Calculations on an O atom (bonded to 2 Ga and 1 Zn at 1.82 to 1.97 Å) (the lower in coupling of 2 such) in amorphous gallium zinc oxide with an atomic Ga:Zn ratio of 5:1 (defect-free, quenched sample 4) with r²SCAN with semicore states (remark: such values missed their lab check; a learned potential made the glass) yield a quadrupole coupling C_Q of ¹⁷O of 5.22 MHz.